DFT results

Formula & Symmetry & System & Theory & Remark & Result \\
\hline
diamond cubic Si & Fd-3m & Se on Si's site next to Sn on Si's site, net spin 0 μB at charge +2 and 1 μB at charge +1 & HISS & such values missed their lab check & Franck–Condon shift d$_{FC}$ in charge state +2, from the geometry of charge state +1 0.04 eV; Huang–Rhys factor on the q = +2 potential energy surface, starting from the q = +1 structure 1.5; effective phonon frequency ħΩ for charge state +2 in the +2/+1 configuration coordinate diagram 25 meV; Franck–Condon shift d$_{FC}$ in charge state +1, from the geometry of charge state +2 0.03 eV; Huang–Rhys factor on the q = +1 potential energy surface, starting from the q = +2 structure 1.4; effective phonon frequency ħΩ for charge state +1 in the +2/+1 configuration coordinate diagram 24 meV \\
4H-silicon carbide & No. 186 & substitutional vanadium on the silicon site next to hydrogen at an interstitial site, Si(h) site, total magnetization 2 μ_B (q = 0) and 1 μ_B (q = -1), metastable structure at q = 0 & HISS & a lower electronic state was found; such values missed their lab check & Franck–Condon shift d$_{FC}$ in charge state 0, from the geometry of charge state -1 2.16 eV; Franck–Condon shift d$_{FC}$ in charge state -1, from the geometry of charge state 0 1.34 eV \\
monoclinic HfO2 & P21/c & vacancy of O next to interstitial H, on the O site with 4 Hf neighbours at a mean 2.20 Å, net spin 0 μB at charge -1 and 1 μB at charge -2 & r2SCAN meta-GGA & such values missed their lab check & Franck–Condon shift d$_{FC}$ in charge state -1, from the geometry of charge state -2 0.70 eV; Huang–Rhys factor on the q = -1 potential energy surface, starting from the q = -2 structure 18; effective phonon frequency ħΩ for charge state -1 in the -1/-2 configuration coordinate diagram 28 meV; effective phonon frequency ħΩ for charge state -2 in the -1/-2 configuration coordinate diagram 26 meV \\
alpha-quartz SiO2 & P3221 & S on O's site next to Sn on Si's site, net spin 0 μB at charge +2 and 1 μB at charge +1, in a metastable form at charge +2 & DD-r²SCAN & it has rearranged away from the named sites; one charge is never the lowest (negative U); a lower electronic state was found; such values missed their lab check & Franck–Condon shift d$_{FC}$ in charge state +2, from the geometry of charge state +1 3.01 eV; Franck–Condon shift d$_{FC}$ in charge state +1, from the geometry of charge state +2 4.08 eV \\
wurtzite zinc(II) oxide & - & substitutional osmium on the zinc site (Os$_{Zn}$), spin state with total moment 1 μB for defect charge +3 and 0 μB for defect charge +2 & HISS & such values missed their lab check & Franck–Condon shift d$_{FC}$ in charge state +3, from the geometry of charge state +2 0.92 eV; Huang–Rhys factor on the q = +3 potential energy surface, starting from the q = +2 structure 24; effective phonon frequency ħΩ for charge state +3 in the +3/+2 configuration coordinate diagram 33 meV; Franck–Condon shift d$_{FC}$ in charge state +2, from the geometry of charge state +3 0.98 eV; Huang–Rhys factor on the q = +2 potential energy surface, starting from the q = +3 structure 25; effective phonon frequency ħΩ for charge state +2 in the +3/+2 configuration coordinate diagram 35 meV \\
corundum (aluminium oxide) & - & substitutional silicon on the aluminum site next to hydrogen at an interstitial site (Si$_{Al}$–H$_{i}$), spin state with total moment 0 μB for defect charge +2 and 1 μB for defect charge +1 & HISS & it has rearranged away from the named sites; one charge is never the lowest (negative U); the pair isn't bound at some charges; from an extrapolated curve; such values missed their lab check & Franck–Condon shift d$_{FC}$ in charge state +1, from the geometry of charge state +2 4.60 eV \\
β-Si3N4 & P63/m & Ge on Si's site next to interstitial H, net spin 1 μB at charge -2 and 0 μB at charge -3, in a metastable form at charge -3 & DD-r²SCAN & it has rearranged away from the named sites; one charge is never the lowest (negative U); the pair isn't bound at some charges; such values missed their lab check & Franck–Condon shift d$_{FC}$ in charge state -2, from the geometry of charge state -3 1.14 eV; Huang–Rhys factor on the q = -2 potential energy surface, starting from the q = -3 structure 25; effective phonon frequency ħΩ for charge state -2 in the -2/-3 configuration coordinate diagram 40 meV; Franck–Condon shift d$_{FC}$ in charge state -3, from the geometry of charge state -2 1.02 eV; Huang–Rhys factor on the q = -3 potential energy surface, starting from the q = -2 structure 19; effective phonon frequency ħΩ for charge state -3 in the -2/-3 configuration coordinate diagram 46 meV \\
wurtzite aluminum nitride & No. 186 & substitutional carbon on the aluminum site (C$_{Al}$), overall spin moment 0 μB when the defect charge is -1, 1 μB when it is -2, metastable arrangement when it is -1 & HISS & it has rearranged away from the named sites; one charge is never the lowest (negative U); such values missed their lab check & Franck–Condon shift d$_{FC}$ in charge state -1, from the geometry of charge state -2 1.67 eV \\